DFT results

Compound  Space group  Case  Method  Remark  Result
Zr5Hg3  I4/mcm  (110) surface  r2SCAN  -  workfunction 3.92 eV
ordered SnSe0.75S0.25  R3m  -  HSE06  -  formation enthalpy -0.39 eV atom⁻¹
LaInO  P4/nmm  (101) surface  r2SCAN  -  γ_surf 0.59 J/m²
Ni6Y12Te(110)  Im-3  -  r2SCAN  on (110), C next to Y, H to Ni and Y  Ea(CH4* dissociation, r2SCAN) 0.76 eV; CH4 dissociation barrier starting from the gas-phase molecule at the r2SCAN level 0.568 eV; CH4 dissociated-state energy with the fragments next to each other (r2SCAN meta-GGA) -1.33 eV; energy of the CH4 dissociation transition state with the r2SCAN functional 0.57 eV